Compound & Symmetry & measured & Theory & Remark & Formation enthalpy [eV atom⁻¹] \\
\hline
Sc2GeO5 & Cmc21 & - & r²SCAN+rVV10 & - & -3.08 \\
Li2CaCd2Te4 & C2/m & - & PBEsol & - & -0.77 \\
GaPd$_2$Pt & Fmmm, no. 69 & - & PET-MAD-S 1.6 (machine-learned potential) & - & -0.51 \\
Be$_2$Li$_3$NaS$_4$ & Cm, no. 8 & - & optPBE-vdW & - & -1.30 \\
CuAl3P2Te2 & P-4m2 & - & BLYP & doubtful: it includes the strain energy of another functional's geometry & -0.61 \\
Ge$_2$SSe$_3$ & Fmm2, no. 42 & - & PET-OMAD-S (machine-learned potential) & - & -0.06 \\
GaHfMoZr & P4mm, no. 99 & - & vdW-DF3-opt2 & - & -0.36 \\
F$_6$GeKLi & P312, no. 149 & - & r²SCAN & - & -2.98 \\
Ge$_2$SiSn & C2/m, no. 12 & - & HSE06 & - & 0.07 \\
Pb$_5$Si$_3$ & Cm, no. 8 & - & r²SCAN+SOC & - & 0.37 \\
Au$_2$BaLaZn$_2$ & P$\bar{3}$m1, no. 164 & - & r²SCAN+SOC & - & -0.68 \\
SrCaMg4Si2Sn2 & Amm2 & - & r²SCAN & - & -0.39 \\
Lu$_4$O$_4$S$_3$ & Amm2, no. 38 & - & optB88-vdW & doubtful: it includes the strain energy of another functional's geometry & -3.11 \\
BaO$_8$PbW$_2$ & I$\bar{4}$m2, no. 119 & - & r²SCAN & - & -2.43 \\
Cl$_3$Cs & R$\bar{3}$m, no. 166 & - & AM05 & doubtful: it includes the strain energy of another functional's geometry & -1.01 \\
BaCu$_2$Mg & R$\bar{3}$m, no. 166 & - & r²SCAN+SOC & - & -0.03 \\
C$_2$Nb$_2$TaV & Cm, no. 8 & - & HSE06 & - & -0.65 \\
HIK$_2$S & P2$_1$/m, no. 11 & - & revTPSS & doubtful: it includes the strain energy of another functional's geometry & -1.11 \\
Hg$_3$Te$_4$Zn & R3m, no. 160 & - & LDA & doubtful: it includes the strain energy of another functional's geometry & -0.17 \\
AgMg$_2$Ti$_3$ & P4/mmm, no. 123 & - & vdW-DF2 & doubtful: it includes the strain energy of another functional's geometry & 0.23 \\
PbZn3TeSSe2 & Cm & - & OFR2 & - & -0.56 \\
NaAlSnTe2Se2 & C2 & - & PBEsol & - & -0.54 \\
AlInO$_7$Si$_2$ & C2, no. 5 & - & r²SCAN & - & -2.84 \\
Ba$_3$Cu$_2$Mg$_2$P$_4$ & P$\bar{3}$m1, no. 164 & - & HSE06 & - & -0.96 \\
BiIn$_4$P$_3$ & P$\bar{4}$3m, no. 215 & - & LDA & doubtful: it includes the strain energy of another functional's geometry & -0.07 \\
La$_2$Mg$_2$Pd & I4/mmm, no. 139 & - & PET-OMAD-S (machine-learned potential) & - & -0.41 \\
N$_2$Sr$_3$ & C2/m, no. 12 & N2Sr3 (phase not stated): formation enthalpy -93.5 kcal/mol, or -0.811 eV/atom (298 K) & HSE06 & - & -0.41 \\
Cu$_2$MgSe$_4$Sn & P$\bar{4}$2m, no. 111 & - & MS-PBEl & - & -0.48 \\
Ag$_2$CaGa & R$\bar{3}$m, no. 166 & - & PET-OMAD-S (machine-learned potential) & - & -0.26 \\
ZnCd4S3Te2 & P1 & - & PBEsol & - & -0.54 \\
BrI$_3$ORbTa & P1, no. 1 & - & r²SCAN+D3(BJ) & - & -1.67 \\
RbFeS2 & C2/c & - & r²SCAN+rVV10 & doubtful: it includes the strain energy of another functional's geometry & -1.10 \\